First-principles data

compound & space group & case & theory & result & measured \\
\hline
YbAuTl & P-62m & - & DFT-r2SCAN & atomic volume 24 Å^3/atom & - \\
orthorhombic CeSiO$_4$ & Cmcm & - & r2SCAN+rVV10 & net spin moment 0.0 μB/atom & - \\
orthorhombic Cs$_2$ZrO$_3$ & Cmcm & - & DFT-r2SCAN & atomic volume 22 Å^3/atom & - \\
tetragonal NbBe$_2$B$_2$ & I4/mmm & compare: mixture & DFT (LDA) & volume V calculated within the local density approximation (LDA) 8.34 Å^3/atom; E$_f$ (LDA) -0.465 eV/atom & - \\
orthorhombic Mg$_4$CdIn & Amm2 & - & DFT-r2SCAN & net spin moment 0.0 μB/atom & - \\
wurtzite-derived Zn$_2$SbN$_3$ & Cmc2$_1$ & - & r2SCAN+rVV10 & net spin moment 0.0 μB/atom & - \\
cubic Rb$_2$TiF$_6$ & - & - & DFT-r2SCAN & mass density 3.51 g/cc; formation energy with respect to competing phases 19 meV atom⁻¹; atomization energy per atom 4.79 eV/atom & Rb2TiF6 (P-3m1): density 3.6 g/cm³ \\
cubic perovskite BaZrO$_3$ & - & - & DFT-PBEsol & total (electronic + ionic) dielectric constant 75 & static permittivity 43 (ceramic, at 1 MHz) \\
tetragonal Sc$_3$Ni$_2$PtBi$_3$ & I$\bar{4}$m2 & - & r2SCAN+rVV10 & net spin moment 0.0 μB/atom & - \\
trigonal YOF & - & - & DFT-r2SCAN & mass density 5.23 g/cc; formation energy with respect to competing phases -28 meV atom⁻¹; atomization energy per atom 6.82 eV/atom & density 5.23 g/cm³ (rhombohedral, powder, X-ray density, X-ray diffraction) \\
triclinic LiPHF$_5$ & P$\bar{1}$ & - & DFT-HSE06 & theoretical band-gap energy 9.9 eV & - \\
orthorhombic Sc$_3$As$_2$S & Immm & - & DFT-r2SCAN & minimum over directions of the r2SCAN phonon-limited resistivity ρ at 300 K 16.36 micro-ohm cm; resistivity ratio of the least conductive to the most conductive direction at the r2SCAN level 1.04; ρ$_{ph}$(77 K) from Ziman's formula with r2SCAN 1.63 micro-ohm cm; temperature coefficient of the phonon-limited resistivity at 300 K in r2SCAN 0.389 % per K; r2SCAN Drude scattering time τ at 300 K 16.2 fs; r2SCAN plasma frequency 4.25 eV & - \\
CuSe & Pmmn & - & r2SCAN+rVV10 & mass density 6.50 g/cc; atomization energy per atom 3.49 eV/atom; Fermi-level density of states 0.49 per eV per atom & CuSe (P63/mmc): density 6 g/cm³, cohesive energy 603 kJ/mol (heats of formation) \\
CdCN2 & R-3m & - & HSE06 with spin-orbit coupling & theoretical band-gap energy 3.6 eV & - \\
monoclinic TcSiP & C2/m & - & DFT-r2SCAN & mass density 6.19 g/cc; formation energy with respect to competing phases 4 meV atom⁻¹; atomization energy per atom 5.33 eV/atom; Fermi-level density of states 0.03 per eV per atom & - \\
trigonal CsScW$_2$O$_8$ & P$\bar{3}$m1 & - & DFT-r2SCAN & mass density 4.65 g/cc; atomization energy per atom 6.32 eV/atom & - \\